orthorhombic In₃Al in Cmmm, orthorhombic; PET-MAD-S 1.6 (machine-learned potential); volume: 23.6 Å³/atom